1. gallium antimonide, magnesium dopant on a gallium site, net charge -1 per defect, number density 1 x 10^20/cm^3, scattering by free charge carriers excluded: HSE06 (partly with r²SCAN force constants) + T-matrix and Boltzmann transport (remark: the same calculation in r2SCAN missed its lab check on dopants that give free carriers) lattice thermal conductivity κL at 300 K in the mass-only approximation for defect scattering 36.8 W/m-K